Calculated properties

Q: What does RPBE on rescaled r2SCAN geometries give for the complex of two ruthenium atoms replacing two copper atoms in Cu (Fm-3m) (108-site supercell, pair separation 2.42 Å, lattice-site separation 2.53 Å, 4 common host neighbors) (remark: the same calculation in r2SCAN missed its lab check on indium's pairs in Cu and Ag; the interaction reaches far, so further shells and periodic images may matter)?
A: The E_bind (> 0 attractive, < 0 repulsive) is 0.298 eV.